{"compound": "Cs2ThBr6", "space_group": "#164", "method": "r²SCAN", "V/N [Å³/atom]": 39.6}